First-principles data

Sr2P2Se6 in P21/c; r2SCAN with independent particles and HSE06's gap, where absorption reaches 1 per μm; photon energy at which absorption reaches 1 per μm: 3.38 eV
α-tungstic oxide in P4/nmm; an independent-particle absorption spectrum (r2SCAN+D4, shifted to HSE06's gap); photon energy at which absorption reaches 1 per μm: 2.86 eV; electronic permittivity by independent particles: 5.47; long-wave birefringence by independent particles: 0.219; long-wave refractive index by independent particles: 2.34; computed height of the onset of absorption above the band gap: 1.12 eV [observed: WO3 (P21/c): electronic permittivity 5 (300 K), size of the birefringence 0.42 (single crystal, 298 K, maximum birefringence, modified Chaulnes method), refractive index 2.3]
Zn2InGe2As5 in C222_1; r2SCAN+rVV10 with independent particles and HSE06's gap, where absorption reaches 1 per μm; photon energy at which absorption reaches 1 per μm: 0.98 eV
GeSbTe2Cl in R3m; r2SCAN+rVV10 with independent particles and HSE06's gap, where absorption reaches 1 per μm (remark: by direct transitions alone, 0.07 eV above the indirect gap); photon energy at which absorption reaches 1 per μm: 1.26 eV
Na4SrP2 in R-3m; an independent-particle absorption spectrum (r2SCAN+rVV10, shifted to HSE06's gap); photon energy at which absorption reaches 1 per μm: 1.62 eV; electronic permittivity by independent particles: 6.83; spread of the onset of absorption between polarisations: 0.09 eV; computed height of the onset of absorption above the band gap: 0.08 eV
Sn2SeS3 in R-3m; r2SCAN+rVV10 with independent particles and r2SCAN+rVV10's gap, where absorption reaches 1 per μm; photon energy at which absorption reaches 1 per μm: 1.93 eV
Hg6(PF6)Te4F3 in P1; r2SCAN with independent particles and HSE06's gap, where absorption reaches 1 per μm (remark: 0.54 eV above the gap); photon energy at which absorption reaches 1 per μm: 3.92 eV
POBr9 in P-1; an independent-particle absorption spectrum (r2SCAN+D4, shifted to HSE06's gap) (remark: by direct transitions alone, 0.68 eV above the indirect gap); photon energy at which absorption reaches 1 per μm: 3.30 eV
Zn4SbBr5 in Pmm2; r2SCAN+rVV10 with independent particles and HSE06's gap, where absorption reaches 1 per μm (remark: 1.88 eV above the gap); photon energy at which absorption reaches 1 per μm: 3.09 eV
Cs2ScInBr6 in Fm-3m, gap: G0W0, wavelength: 589, thickness: 500; r2SCAN+rVV10 with independent particles and G0W0's gap, where absorption reaches 1 per μm; photon energy at which absorption reaches 1 per μm: 4.25 eV
alpha-GeTe in R3m; r2SCAN with independent particles and optB86b-vdW's gap, where absorption reaches 1 per μm (remark: by direct transitions alone, 0.21 eV above the indirect gap); photon energy at which absorption reaches 1 per μm: 0.74 eV
InAl2P3 in Imm2, gap: HSE06, wavelength: 589, thickness: 500; r2SCAN+rVV10 with independent particles and HSE06's gap, where absorption reaches 1 per μm (remark: by direct transitions alone, 1.01 eV above the indirect gap); photon energy at which absorption reaches 1 per μm: 3.21 eV